Simulation summary

At the PBEsol ΔSCF on r2SCAN+rVV10 geometries level, a surface Cu atom (bonded to 8 Cu, and to S of the adsorbate; 0.1 Å above the adsorbate-free surface's top heavy atom) beside intact adsorbed H2S on bare Cu(100) slab (areal coverage of 0.99 per square nanometer) shows a BE(Cu 2p3/2) relative to the Fermi edge with single-line experimental calibration of 932.70 eV and a XPS chemical shift of Cu 2p3/2 from the substrate component of -0.11 eV.

At the r2SCAN ΔSCF on r2SCAN+rVV10 geometries level, a surface Cu atom (bonded to O, and to C of the adsorbate; 0.7 Å below the adsorbate-free surface's top heavy atom) beside reacted SiMe3Cl (split into C3H9Si (on Cu and O) and Cl (on Cu)) on clean Cu₂O(111) (areal coverage of 0.81 per square nanometer) (remark: its lab check passed, but had no case like this; another termination may be more stable; the surface is metastable, as it has a lower form; includes a rearrangement of the slab; its calibration, in a metal, may not carry over; other products may be lower; less sure for a transition metal in a compound) shows a Cu 2p3/2 binding energy (referenced to the vacuum level of the adsorbate-free surface, calibrated to one measured line) of 937.78 eV.